With DFT-r2SCAN, we obtain for CsHMoO9P2 [P21/c] a G_H of 11.32 GPa, a polycrystalline Young's modulus (Hill) of 28.79 GPa, a ν_H of 0.271, an isotropic aggregate V_P of 3.299 km/s and a polycrystalline shear wave velocity of 1.849 km/s. With DFT-HSE06, we obtain for Fe5Ir [Amm2] (applied [100]–[001] shear of +0.75%) a mean density of states in a window of roughly ±0.2 eV centred on E_F of 0.458 states/eV per atom and a spin polarization ratio near the Fermi energy of -38.21 %. With DFT-r2SCAN, we obtain for Ag4O4STe [P213] a cell volume per atom of 16.6 Å3/atom. With AM05, we obtain for CdPbSe2 [Pmc21] (remark: doubtful: it includes the strain energy of another functional's geometry) a heat of formation of -0.44 eV/atom.